{"compound": "gallium aluminum antimonide GaAlSb₂", "space_group": "C2/m, #12", "method": "PET-OMAD-S (machine-learned potential)", "remark": "without LO-TO splitting", "highest zone-center phonon frequency [cm⁻¹]": 259}
{"compound": "chromium iron cobalt silicide CrFeCo₆Si₈", "space_group": "R3, #146", "method": "DFT-PBEsol", "net magnetic moment [μB per atom]": 0.12}
{"compound": "calcium magnesium antimonide CaMg₂Sb₂", "space_group": "P3̄m1, #164", "method": "HSE06@PBE", "calculated band gap [eV]": 1.44}
{"compound": "alpha-sodium hydroxide", "method": "DFT-PBEsol", "shear modulus (Hill average) [GPa]": 14.44, "Young's modulus (Hill average) [GPa]": 37.29, "energy relative to the P21/m structure [meV/atom]": -0.01}
{"compound": "zirconium germanate", "space_group": "P4̄m2, #115", "method": "DFT-PBE", "formation energy [eV per atom]": -2.27}
{"compound": "Hf₄CN₃", "space_group": "Pmmm, #47", "system": "pressure: 3 GPa", "method": "DFT-PBEsol", "volume [Å³ per atom]": 11.5}
{"compound": "PbTiO₂S", "space_group": "P4/mmm, #123", "method": "DFT-r2SCAN", "formation energy [eV per atom]": -1.95}
{"compound": "SiGe", "space_group": "R3m, #160", "method": "DFT-PBE", "volume [Å³ per atom]": 22.1}